rev-vdW-DF2//r2SCAN+rVV10 run on β phase of the c(4×4) reconstruction of clean AlAs(001), reaction AsH3(g) → AsH2* + H* (dissociative adsorption) at the two atoms of one dimer (bare As and bare As), the block's centre dimer, cell area 1.28 nm² (remark: r2SCAN+rVV10 missed its lab check on barriers; other bonds change too) finished: reverse barrier = 0.38 eV
RPBE//r2SCAN+rVV10 run on Mo₂N(001) (β phase, bare surface), etch step *NH + HF(g) → F (on 1 Mo) + *NH-H (HF splitting its H-F bond; once the site has reacted with 1 HF), A = 1.44 nm² per surface cell (remark: not checked against measurements; a higher saddle may lie on the way; its electronic state is in doubt; r2SCAN+rVV10's magnetism here may be an artefact; the saddle covers only a later part of the step; the saddle covers only part of the step; the surface is metastable, as it has a lower form) finished: reverse barrier = 1.39 eV
r2SCAN+rVV10 run on hydroxylated m-ZrO₂(1̄11) with 4.5 bridging OH groups per nm², reaction (O)2Zr(NMe2)2* + H2O → (O)2Zr(NMe2)(OH)* + HNMe2 (co-reactant's ligand exchange; following O-H* + Zr(NMe2)4 → O-Zr(NMe2)3* + HNMe2 and then O-H* + O-Zr(NMe2)3* → (O)2Zr(NMe2)2* + HNMe2; the grafted Zr is bonded to four O of the surface), lateral cell area of 1.33 nm² (remark: this method missed its lab check on barriers; a higher saddle may lie on the way; the saddle covers only a later part of the step; the saddle covers only part of the step) finished: reverse barrier (from an intermediate) = 0.26 eV
HISS run on SiO2 on Si0.75Ge0.25(110) strained to Si, Si dangling bond (backed by three Si, a centre of the Pb family) near the interface, 0.9 Å into the Si0.75Ge0.25 from interface 1, total charge 0, reaction: Si• + NH3 → Si-NH2 + H (remark: one path at one site in one model; the bonds that change differ from those named; the released atom ends up bonded, not free; the products have a lower arrangement; not checked against measurements) finished: reverse barrier = 0.31 eV
RPBE run on threefold-coordinated Ga atom with one dangling bond and three N neighbours, near the interface between SiO₂ and the polar faces of Al₀.₂₅Ga₀.₇₅N, 0.6 Å into the Al0.25Ga0.75N from interface 1, the metal face, (0001), of Al0.25Ga0.75N against SiO2, total charge 0, reaction: among the atoms of Ga-Cl + H2O, a step that breaks Al-Cl and forms Al-O (remark: one path at one site in one model; a more direct path may be much lower; may include a change elsewhere in the stack; not checked against measurements) finished: reverse barrier = 1.70 eV
rev-vdW-DF2//r2SCAN+rVV10 run on H-covered InN(0001), reaction In(CH3)3(g) + H* → In(CH3)2* + CH4(g) (exchange with a surface group; the molecule's C atom bonds to the surface group's H atom, and the rest of the molecule stays on the surface) at a surface In atom, H on three top atoms in four, 1.30 nm² cell (remark: not checked against measurements; a carrier lies partly on the slab's underside; other bonds change too; the product isn't quite the equation's) finished: reverse barrier (from the adsorbed products) = 1.85 eV
HSE06-D3(BJ)//r2SCAN+rVV10 with a ωB97M-V cluster correction run on silicon (100) surface in the 2×1 reconstruction with one hydrogen atom at each end of every dimer, etch step (*Si)SiBr3 → *SiBr + SiBr2(g) (SiBr2 leaving; once the site has reacted with 2 HBr), 1.18 nm² slab model (remark: r2SCAN+rVV10 missed its lab check on barriers; may include the relief of strain in an etched pit; the saddle may be that of another motion) finished: reverse barrier (from the adsorbed products) = 0.25 eV
rev-vdW-DF2//r2SCAN+rVV10 run on amorphous Si₃N₄ substrate covered with NH₂ at 4.3 per nm² and NH at 4.3 per nm², etch step (*N)2(*NH)Si(NH2) + HF(g) + HF(g) → (*N)2SiF(NH2)···*NH2 + HF(g) (HF adding across the Si-N back bond (to *NH), with a second HF as the proton's relay), Si centre, initial d(Si–N) = 1.71, 1.71, 1.81, 1.85 Å, 1.16 nm² cell (remark: r2SCAN+rVV10 missed its lab check on barriers; a higher saddle may lie on the way; its edge-sharing tetrahedra may be unusually reactive; one patch of a glass that a learned potential made; one site of one small amorphous model; other bonds change too; the saddle covers only a later part of the step; the saddle covers only part of the step; the surface is metastable, as it has a lower form) finished: reverse barrier (from the adsorbed products) = 2.32 eV
rev-vdW-DF2//r2SCAN+rVV10 run on zinc blende ZnS(110), unpassivated, etch step *ZnBr + HBr(g) → *ZnBr-Br + H (on 1 S), where Br is shared with Zn (HBr splitting its H-Br bond; once the site has reacted with 1 HBr), A = 1.22 nm² per surface cell (remark: not checked against measurements; a higher saddle may lie on the way; the saddle covers only a later part of the step; the saddle covers only part of the step) finished: reverse barrier = 0.19 eV
HSE06-D3(BJ)//r2SCAN+rVV10 with a ωB97M-V cluster correction run on Si₀.₅Ge₀.₅(100)-2×1 with one Cl saturating the dangling bond of each dimer atom, etch step (*Si)SiCl3 + *Ge-Cl → *Si-*Ge + SiCl4(g), where the two that stay were already bonded before the step (SiCl4 leaving, with a neighbour's Cl; once the site has reacted with 2 HCl), reactant geometry at the Si center: r(Si-Cl) = 2.04, 2.04, 2.04 Å, r(Si-Si) = 2.38 Å, the 2.38 Å bond dissociates, in-plane cell area 1.22 nm² (remark: r2SCAN+rVV10 missed its lab check on barriers; includes the strain of a crowded layer; may include the relief of strain in an etched pit; one random arrangement of the alloy) finished: reverse barrier (from the adsorbed products) = 0.93 eV
r2SCAN+rVV10 run on SiO₂(101) (α-cristobalite, 4.9 single silanols/nm²), reaction La-O-H* + SiH(NMe2)3 → La-O-SiH(NMe2)2* + HNMe2 (next cycle's ligand exchange; following O-H* + LaCp3 → O-La(C5H5)2* + CpH and then O-La(C5H5)2* + H2O → O-La(C5H5)(OH)* + CpH and then O-La(C5H5)(OH)* + H2O → O-La(OH)2* + CpH; the grafted La is bonded to two O and two OH of the surface), lateral cell size 1.63 nm² (remark: this method missed its lab check on barriers; a higher saddle may lie on the way; the by-product is still bonded; the reference surface relaxed to a lower form; the starting fragment isn't quite the equation's) finished: reverse barrier (from the adsorbed products) = 0.70 eV, overall barrier (largest rise from any state to a later one, desorption included) = 0.67 eV
r2SCAN+rVV10 run on GaN(0001), with NH2 on three in four of the top Ga atoms and NH3 on the rest, etch step *Ga + *NH2 + HCl(g) → *Ga-Cl + NH3(g) (HCl turning NH2 into NH3), 1.05 nm² cell (remark: not checked against measurements; a higher saddle may lie on the way; the polar slab has an unscreened field; the saddle covers only a later part of the step; the saddle covers only part of the step; the saddle may be that of another motion) finished: reverse barrier (from the adsorbed products) = 1.09 eV